Calculated properties

With DFT-r2SCAN, we obtain for a Zn atom (neighbours O at 1.91, 1.95 and 2.01 Å; nearest metal Zn at 2.84 Å; 1.88 Å from the defect) at an O vacancy with one H 2.8 Å away (charge 0; as H on metal; the missing O was bonded to 1 Ga and 3 Zn; the metals nearest to the vacant site are Zn at 1.9 Å, In at 2.2 Å, Zn at 2.6 Å, Zn at 2.7 Å and Zn at 3.1 Å) in amorphous InGaZnO4 quenched at 3 K/ps (remark: a learned potential made the glass; it may ionize in a larger cell; this form is never the stable one in HSE06) a net s spin on the atom (in its PAW sphere) of 0.052 electrons, a net p spin on the atom (in its PAW sphere) of 0.041 electrons and a net d spin on the atom (in its PAW sphere) of -0.001 electrons.